* α-cristobalite SiO2(101) surface with 4.9 single silanol groups/nm², reaction O-As(NMe2)2* + H2O → O-As(NMe2)(OH)* + HNMe2 (co-reactant's ligand exchange; following O-H* + As(NMe2)3 → O-As(NMe2)2* + HNMe2; the grafted As is bonded to one O of the surface), 1.63 nm² cell: HSE06-D3(BJ)//r2SCAN+rVV10 with a CCSD(T) cluster correction (remark: r2SCAN+rVV10 missed its lab check on barriers) activation energy from the adsorbed state 1.29 eV, E(TS) − E(separated reactants) 0.55 eV, E_a,rev (from adsorbed products) 0.05 eV
* AlN (000-1) surface, H-covered, reaction GeH4(g) + H* → GeH3* + H2(g) (exchange with a surface group; the molecule's Ge atom gives one of its own H atoms to the leaving group, and takes the surface's) at a surface N atom, H on three top atoms in four, 1.00 nm² cell: rev-vdW-DF2//r2SCAN+rVV10 (remark: not checked against measurements; a lower path may exist) forward barrier relative to an intermediate 2.87 eV, E(TS) − E(separated reactants) 2.21 eV, E_a,rev (from adsorbed products) 2.30 eV
* amorphous HfO2 with a surface OH density of 6.7 nm⁻², reaction O-H* + TiCl4 → O-TiCl3* + HCl (first ligand exchange), 1.19 nm² cell: r2SCAN+rVV10 (remark: this method missed its lab check on barriers; a higher saddle may lie on the way; a lower path may exist; no saddle was found; one patch of a glass that a learned potential made) activation energy from the adsorbed state 1.39 eV
* mixed OH/H termination of Si0.5Ge0.5(100), with OH on the dimer Si and H on the dimer Ge, on alternate sides of the row, etch step (*Ge)(*GeH)(*Si)Si(OH) + HF(g) + HF(g) → (*Ge)(*GeH)(*Si)SiF + HF(g) + H2O(g) (HF replacing OH, with a second HF as the proton's relay), at a site where one Si atom starts bonded to O at 1.66, Si at 2.37, Ge at 2.39, Ge at 2.46 Å, 1.22 nm² cell: HSE06-D3(BJ)//r2SCAN+rVV10 (remark: r2SCAN+rVV10 missed its lab check on barriers; one random arrangement of the alloy) activation energy from the adsorbed state 0.83 eV, energy of the TS referenced to the separated reactants -0.23 eV, E_a,rev (from the adsorbed products) 0.90 eV, effective activation energy E_a,eff (largest uphill climb from any state to a later one, desorption included) 0.83 eV
* hydroxylated β-Ga2O3(010) surface (5.8 terminal OH nm⁻², 5.8 bridging OH nm⁻²), reaction O-Ga(NMe2)2* + H2O → O-Ga(NMe2)(OH)* + HNMe2 (co-reactant's ligand exchange; following O-H* + Ga(NMe2)3 → O-Ga(NMe2)2* + HNMe2; the grafted Ga is bonded to one O and one OH of the surface), 1.37 nm² cell: r2SCAN+rVV10 (remark: this method missed its lab check on barriers; a higher saddle may lie on the way; the saddle covers only a later part of the step) activation energy from the adsorbed state 0.62 eV, apparent barrier referenced to separated reactants -0.38 eV
* otherwise clean GaP(110), reaction AsH2C(CH3)3(g) + Cl* → AsHC(CH3)3* + HCl(g) (exchange with a surface group; the molecule's H atom bonds to the surface group's Cl atom, and the rest of the molecule stays on the surface) at a surface Ga atom, a neighbouring P bears H, 1.25 nm² cell: HSE06-D3(BJ)//r2SCAN+rVV10 (remark: not checked against measurements; no saddle was found) activation energy from the adsorbed state 1.96 eV
* GeO2 in the amorphous state, reaction Ge-O + NH3 → Ge-NH2 + H-O of one molecule with one Ge-O bond, mean over 3 typical bonds: rev-vdW-DF2 on r2SCAN+rVV10 geometries (remark: barely checked against measurements; a learned potential made the glass; probably about 0.2 eV too low, to judge by coupled cluster on molecules; at some sites the attacked bond doesn't fully break; a higher saddle may lie on the way; includes the molecule's move from another atom, where it may react more easily; at some sites a higher saddle may lie on the way) energy barrier relative to the most stable pre-reaction complex at the bond 1.83 eV
* amorphous ZnSnO3, reaction Zn-O + NH3 → Zn-NH2 + H-O of one molecule with one Zn-O bond, at one 2.1 Å bond picked as typical, with the attacked Zn bonded to 6 O, and the leaving O to 3 Zn and 1 Sn at angles of 89°, 107° and 148° to the bond: PBE0-D3(BJ) on r2SCAN+rVV10 geometries (remark: barely checked against measurements; a learned potential made the glass; other bonds change too; probably about 0.2 eV too low, to judge by coupled cluster on molecules; the search is unsure in glasses with a metal; includes the molecule's move from another atom, where it may react more easily) energy barrier relative to the most stable pre-reaction complex at the bond 0.57 eV
* amorphous Si2N2O with 1.7 NH2, 3.4 OH and 3.4 NH per nm², reaction NH2* + H2O → OH* + NH3 (surface group's replacement), 1.18 nm² cell: rev-vdW-DF2//r2SCAN+rVV10 (remark: not checked against measurements; its edge-sharing tetrahedra may be unusually reactive; one patch of a glass that a learned potential made) activation energy from the adsorbed state 1.15 eV, E(TS) − E(separated reactants) 0.32 eV, E_a,rev (from adsorbed products) 0.79 eV
* amorphous Al3O3N, reaction Al-N + H2 → Al-H + H-N of one molecule with one Al-N bond, at one 1.85 Å bond picked as typical, with the attacked Al bonded to 2 O and 2 N, and the leaving N to 4 Al at angles of 85°, 107° and 125° to the bond: r2SCAN+rVV10 (remark: barely checked against measurements; a learned potential made the glass; other bonds change too; probably about 0.2 eV too low, to judge by coupled cluster on molecules; the search is unsure in glasses with a metal; includes the molecule's move from another atom, where it may react more easily; the attacked bond doesn't fully break) energy barrier relative to the most stable pre-reaction complex at the bond 1.13 eV
* Si(100)(2×1) with two F atoms per dimer (one on each Si), etch step (*Si)2CF2 → the surface without it + CF2(g) (CF2 leaving; once the site has reacted with 1 F2; C in place of the reacting Si atom), 1.18 nm² cell: rev-vdW-DF2//r2SCAN+rVV10 (remark: r2SCAN+rVV10 missed its lab check on barriers; no saddle was found) E_act 3.24 eV
* clean strained Ge(001)-(2×1), ε_∥ = −1.5%, reaction SiH3CH3(g) → SiH2CH3* + H* (dissociative adsorption) at the two atoms of one dimer (bare Ge and bare Ge), 2.48 nm² cell: rev-vdW-DF2//r2SCAN+rVV10 (remark: r2SCAN+rVV10 missed its lab check on barriers) activation energy from the adsorbed state 0.76 eV, apparent barrier referenced to separated reactants 0.35 eV, E_a,rev 1.55 eV, maximum uphill energy along the reaction pathway, from any state to any later one 0.76 eV